First-principles data

gaseous IrO2Cl, name: chlorodioxoiridium | binary-encounter-Bethe (BEB) theory on Hartree-Fock orbitals with an ωB97M-V threshold (remark: not checked against measurements; its ionization threshold is unsure; Hartree-Fock's electronic state may differ from DFT's) | Maxwellian electron-impact ionization rate coefficient at T_e = 2 eV 9.6e-17 m³/s | Maxwellian electron-impact ionization rate coefficient at T_e = 3 eV 1e-15 m³/s | Maxwellian electron-impact ionization rate coefficient at T_e = 5 eV 8.4e-15 m³/s | Maxwellian electron-impact ionization rate coefficient at T_e = 10 eV 5.3e-14 m³/s
gaseous SH(OEt), name: ethoxohydridosulfur | binary-encounter-Bethe (BEB) theory on Hartree-Fock orbitals with an ωB97M-V threshold (remark: not checked against measurements) | Maxwellian electron-impact ionization rate coefficient at T_e = 2 eV 2.5e-16 m³/s | Maxwellian electron-impact ionization rate coefficient at T_e = 3 eV 2e-15 m³/s | Maxwellian electron-impact ionization rate coefficient at T_e = 5 eV 1.3e-14 m³/s | Maxwellian electron-impact ionization rate coefficient at T_e = 10 eV 6.8e-14 m³/s
gaseous BMe(NMe2), name: (dimethylamido)(methyl)boron | binary-encounter-Bethe (BEB) theory on Hartree-Fock orbitals with an ωB97M-V threshold (remark: not checked against measurements) | Maxwellian electron-impact ionization rate coefficient at T_e = 2 eV 7e-16 m³/s | Maxwellian electron-impact ionization rate coefficient at T_e = 3 eV 3.7e-15 m³/s | Maxwellian electron-impact ionization rate coefficient at T_e = 5 eV 1.9e-14 m³/s | Maxwellian electron-impact ionization rate coefficient at T_e = 10 eV 8.9e-14 m³/s
gaseous GeOF, name: fluorooxogermanium | binary-encounter-Bethe (BEB) theory on Hartree-Fock orbitals with an ωB97M-V threshold (remark: not checked against measurements; its ionization threshold is unsure) | Maxwellian electron-impact ionization rate coefficient at T_e = 2 eV 6.1e-17 m³/s | Maxwellian electron-impact ionization rate coefficient at T_e = 3 eV 5.9e-16 m³/s | Maxwellian electron-impact ionization rate coefficient at T_e = 5 eV 4.5e-15 m³/s | Maxwellian electron-impact ionization rate coefficient at T_e = 10 eV 2.7e-14 m³/s